Simulation summary

Within DFT-r2SCAN, NaMn₂O₃ [C2/m] is found to have a formation energy from the elements of -1.96 eV atom⁻¹.
Within DFT-r2SCAN, Ba₂HoRuO₆ [Fm3̄m] is found to have a formation energy from the elements of -2.78 eV atom⁻¹.
Within DFT-r2SCAN, GdPd [Cmcm] is found to have a formation energy from the elements of -0.85 eV atom⁻¹. As measured, it has a formation enthalpy of -165 kJ/mol (298 K, high temperature calorimetry).
Within DFT-r2SCAN, CeVB₄ [Cmmm] is found to have a formation energy from the elements of -0.71 eV atom⁻¹.
Within DFT-r2SCAN, Si₃ON₃H [P2₁] is found to have a formation energy from the elements of -1.41 eV atom⁻¹.
Within DFT-r2SCAN, BaPdP₂ [Cmcm] is found to have a formation energy from the elements of -0.72 eV atom⁻¹.
Within r²SCAN+rVV10, Na₄CdAs₂ [R3̄m] is found to have a formation energy from the elements of -0.49 eV atom⁻¹.
cubic caesium antimonide was studied in r²SCAN+rVV10, where its formation energy from the elements equals -0.57 eV atom⁻¹.
Within DFT-r2SCAN, NaPbF₃ [R3c] is found to have a formation energy from the elements of -2.70 eV atom⁻¹.
ScZnAsS [P6₃mc] was studied in DFT-r2SCAN, where its formation energy from the elements equals -1.25 eV atom⁻¹.
Within DFT-r2SCAN, europous sulfate (EuSO₄) [P2₁/m] is found to have a formation energy from the elements of -2.32 eV atom⁻¹.
Within r²SCAN+rVV10, PbPtBr₆ [I4̄] is found to have a formation energy from the elements of -0.57 eV atom⁻¹.
Na₆ZnSe₄ [P6₃mc] was studied in r²SCAN+rVV10, where its formation energy from the elements equals -1.20 eV atom⁻¹.
Fe₂Cr₃S₆ [R3̄] was studied in DFT-PBE, where its formation energy from the elements equals -0.56 eV atom⁻¹.
Within DFT-r2SCAN, cadmium monoantimonide (CdSb) [P2₁/c] is found to have a formation energy from the elements of -0.08 eV atom⁻¹. In the lab, CdSb (Pbca) shows a formation enthalpy of -15.1 kJ/mol (298 K).
CeMg8C [P4/nmm] was studied in DFT-r2SCAN, where its formation energy from the elements equals -0.03 eV atom⁻¹.
AgGa2S3I [Cm] was studied in r²SCAN+rVV10, where its formation energy from the elements equals -0.64 eV atom⁻¹.
Within r²SCAN+U, MnFe₂HfO₆ [R3] is found to have a formation energy from the elements of -2.38 eV atom⁻¹.
Within DFT-HSE06, potassium magnesium hydride (KMgH₃) [R3̄] is found to have a formation energy from the elements of -0.23 eV atom⁻¹.
Within DFT-r2SCAN, KBaBi [P4/nmm] is found to have a formation energy from the elements of -0.81 eV atom⁻¹.
Cs₄PdSn₄ [C2/c] was studied in DFT-r2SCAN, where its formation energy from the elements equals -0.43 eV atom⁻¹.
Within r²SCANh, Li₃O(N₃) [R3m] is found to have a formation energy from the elements of -0.86 eV atom⁻¹.
Within DFT-r2SCAN, filled skutterudite NpFe₄P₁₂ is found to have a formation energy from the elements of -0.57 eV atom⁻¹.
Within DFT-r2SCAN, Ta4V2Ni3Si3 [Amm2] is found to have a formation energy from the elements of -0.52 eV atom⁻¹.
cobalt(III) phosphate (CoPO₄) [I4̄] was studied in DFT-r2SCAN, where its formation energy from the elements equals -1.84 eV atom⁻¹.
KMgNiF6 [P42/mmc] was studied in r²SCAN+U, where its formation energy from the elements equals -2.79 eV atom⁻¹.
Li4TiS4 [I222] (no spin) was studied in r²SCAN+rVV10, where its formation energy from the elements equals -1.49 eV atom⁻¹.
Within HSEsol, Cs2SbBr6 [Fm-3m] is found to have a formation energy from the elements of -1.24 eV atom⁻¹. In the lab, Cs2SbBr6 (I41/amd) shows a formation enthalpy of -1.293 eV/atom (298 K).
Within r²SCAN+U, Mo2O3 [Ia-3] is found to have a formation energy from the elements of -1.84 eV atom⁻¹.
Within DFT-r2SCAN, Li2Ag2Sn [R3m] is found to have a formation energy from the elements of -0.24 eV atom⁻¹.
Ba₂TiPoO₆ [R3̄] was studied in r²SCANh, where its formation energy from the elements equals -2.66 eV atom⁻¹.
Within DFT-r2SCAN, Lu₇Pd₂Te₂ [Imm2] is found to have a formation energy from the elements of -0.88 eV atom⁻¹.